Simulation summary

bare copper(111), inhibitor layer of trimethylamine (bound by NMe3 → C3H8N* + ½ H2), 1.48 nm² surface unit cell by optB88-vdW//r2SCAN+rVV10 (remark: r2SCAN+rVV10 missed its lab check on layers' densities and losses; the full layer is unfavourable at 200 °C and 100 Pa; this layer may not form) -> coverage-dependent reaction energy per added molecule (2 to 2.7 molecules per nm²) 0.45 eV, coverage-dependent reaction energy per added molecule (2.7 to 3.4 molecules per nm²) 0.96 eV
ZrO2:Ti (Pca2₁, Ti on 6.25% of cation sites), (001) film under -1% biaxial strain, one quasirandom Zr30Ti2O64 supercell, lowest of the unconstrained polarization-reversal paths found, 32 f.u. reversed by DFT-LDA (remark: not checked against measurements; the path passes a structure below both polar states) -> energy barrier to polarisation reversal, ΔE_b 29.7 meV per formula unit
free-standing (101) slab of polar orthorhombic (Pca21) Hf0.5Zr0.5O2 with 8 cation layers, polar c axis, layer-by-layer Hf/Zr ordering, no adsorbates by HSE06 on r2SCAN+rVV10 geometries (remark: not checked against measurements; the k-mesh can miss a band edge) -> bulk-based EA of the positively polarized surface 0.60 eV, electron affinity from the bulk CBM at the negative polar surface 2.86 eV
isolated Ru adatom on Ru(0001) with in-surface Pt at a concentration of 1/4 ML by GGA-PBEsol (remark: not checked against measurements; the added element's arrangement is assumed) -> lowest hopping diffusion barrier 1.144 eV
orthorhombic NiSi (nickel monosilicide) (Pnma, orthorhombic), (100) surface plane, outer planes as cut: Si/Si/Ni/Ni at depths of 0.0/0.7/1.6/1.7 Å, axes: 5.2 × 3.4 × 5.6 Å by r2SCAN+rVV10//rev-vdW-DF2 (remark: not checked against measurements) -> work function Φ 5.2 eV [lab value: NiSi (Pnma): work function 4.82 eV]
Q³ α-cristobalite SiO2(101) surface (4.9 SiOH nm⁻²), band of the O-H stretch of hydrogen-bonded OH bonded to Si (the higher in wavenumber of 2 such; one mode per cell) at the reacting site after the step O-SiH2I* + H2O → O-SiH2(OH)* + HI (earlier: SiH2I2 binds at O-H and loses I as HI), 1.6 nm² supercell by r2SCAN+rVV10 (remark: such values missed their lab check in r2SCAN+rVV10; the product may have lower forms; rough for a hydrogen-bonded group) -> anharmonic vibrational frequency in the Morse approximation 3402 cm^-1
gas-phase Pd(CO)⁺ production via e⁻ + Pd(CO)2 → Pd(CO)⁺ + CO + 2e⁻ by ωB97M-V//ωB97X-D3(BJ) (remark: not checked against measurements; unsure, as CCSD(T) disagrees) -> E_th (thermochemical, 0 K) 9.60 eV
SrTiO3 (perovskite, 8 f.u. cell, 4 Ca in place of Sr), one quasi-random cell, (110) film at 0% biaxial strain, space group Pm by r2SCAN+rVV10 (remark: not checked against measurements; for one orientation of the dopants) -> average in-plane stress (tensile positive) 0.6 GPa
TiCl4 on GaN(10-10) with every surface Ga bonded to one F and every surface N bonded to one H, 1.01 intact molecules per nm² by r2SCAN+rVV10 (remark: at best metastable, as a reacted form is lower in r2SCAN+rVV10) -> d_min(Ti_ads-F_surf) 2.21 angstrom, shortest hydrogen bond donated by surface N-H groups, H···Cl distance 2.42 angstrom, largest Δd(Ti-Cl) on adsorption 0.146 angstrom
gaseous Mo(C2H4)(CO)⁺, sextet, cation of: carbonyl(ethylene)molybdenum by ωB97M-V//ωB97X-D3(BJ) (remark: a ground state's spin is unsure) -> electronic spin-state splitting E_quartet − E_sextet 0.06 eV
splitting of chemisorbed CH3OH into adsorbed CH3O and a hydrogen adatom on Al-terminated θ-CuAl2(001) by RPBE//rev-vdW-DF2 -> E_TS − E_IS, with the adsorbed reactant as initial state 0.39 eV, transition-state energy referenced to the vapour-phase reactant 0.06 eV
TaI5 + HCl → TaClI4 + HI (gas-phase protonolysis) by ωB97M-V//ωB97X-D3(BJ) (remark: this method missed its lab check on activation energies) -> activation enthalpy ΔH‡ at 298 K for the singlet pathway from isolated reactants 17.8 kJ/mol
aqueous-phase Ge–O bond scission by HF + H3O⁺ in the GeO2 model cluster GeCl(OH)2-OGeH3, 1 M pre-complexed etchant, +3 explicit H2O, associative route by ωB97M-V/SMD//B3LYP-D4 (remark: this method missed its lab check) -> gas-phase electronic contribution to the activation free energy at 25 °C -37.7 kJ/mol, solvation contribution to the Gibbs free energy of activation (implicit solvent, 25 °C) 1.0 kJ/mol, zero-point vibrational energy (ZPVE) contribution to the Gibbs energy of activation at 25 °C 15.0 kJ/mol, thermal enthalpy contribution to ΔG‡ at 25 °C -2.8 kJ/mol, −TΔ‡S (25 °C) 62.2 kJ/mol
amorphous indium gallium zinc oxide with an atomic ratio of In:Ga:Zn = 2:2:1, O atom (bonded to 2 In and 1 Ga; 1.80 Å from the defect) at interstitial H (charge +1; as a hydroxyl; nearest metals Zn at 2.5 Å, Zn at 2.6 Å, Ga at 2.7 Å, In at 2.7 Å and In at 2.9 Å) by HSE06 on r2SCAN geometries (remark: such values missed their lab check; a learned potential made the glass) -> C_Q(¹⁷O) -4.09 MHz
a-Si3N4 surface bearing 4.3 NH2 groups and 4.3 NH groups per nm², reaction N-H* + MoO2Cl2 → N-MoO2Cl* + HCl at a full inhibitor layer of CF3C2H4SH (bound by CF3C2H4SH + NH2* → C3H4SF3* + NH3; 3.4 per nm²), cell footprint 1.16 nm², gas pressure set to 10 Pa by transition-state theory on optB88-vdW//r2SCAN+rVV10 (remark: not checked against measurements; an unconfirmed saddle; its edge-sharing tetrahedra may be unusually reactive; one patch of a glass that a learned potential made; the separated products may be too high; the slab has a lower form; with estimated vibrations) -> log10 of the site-normalized net reaction rate in s⁻¹ at 250 °C, with competing channels neglected -9.7, log10 of the site-normalized net reaction rate in s⁻¹ at 400 °C, with competing channels neglected -7.6, log10 of the site-normalized net reaction rate in s⁻¹ at 550 °C, with competing channels neglected -6.2
the reaction BH3* → BH2* + H* on Mo(110) precovered with 23.2 B per nm², 1.12 nm² cell by RPBE//rev-vdW-DF2 -> E_TS − E_IS, with the adsorbed reactant as initial state 0.10 eV, transition-state energy referenced to the vapour-phase reactant -1.42 eV, ΔE_a,app (covered − clean), with gas-phase reference states 0.67 eV